DFT results

amorphous InGaZnO4 (cooled at 3 K/ps), In atom (neighbours O at 2.08, 2.08, 2.18, 2.18 and 2.25 Å; nearest metal Zn at 2.96 Å; 3.48 Å from the defect) at an O vacancy (charge +2; the missing O was bonded to 2 In and 1 Ga; nearest metals In at 2.5 Å, In at 2.6 Å, Ga at 2.6 Å, Ga at 3.2 Å and Zn at 3.2 Å) / HSE06 ΔSCF on r2SCAN geometries (remark: not checked against measurements; a learned potential made the glass; without the cell's charged background, about 0.2 eV higher per unit of positive charge) / In 3d core-level shift (CLS) from the mean In binding energy in the pristine film: 0.05 eV